DFT results

| Compound | Case | Functional | Remark | Energetically favored charge state with the Fermi level at the top of the valence band of amorphous In3GaZn2O8 [e] | Defect charge state with the Fermi level at the conduction band edge of amorphous In3GaZn2O8 [e] |
|---|---|---|---|---|---|
| substitutional tungsten (W_In) near the interface in an amorphous HfO2-on-In3GaZn2O8 stack, both layers amorphous | a-In3GaZn2O8 side of interface 1, d = 3.0 Å | TASK | one site in one model; shallow levels aren't counted | 3 | 2 |
| Mg on In's site near the interface of amorphous Al2O3 on amorphous In3GaZn2O8 | 2.4 Å into the amorphous In3GaZn2O8 from interface 1 | HSE | one site in one model; shallow levels aren't counted; includes a wider rearrangement of the stack | 1 | -1 |